Computed values

According to GGA-PBE, Cs2HfTe3 [C2/m] has a volumetric mass density of 4.14 g cm⁻³ and an atomisation energy per atom of 3.47 eV per atom.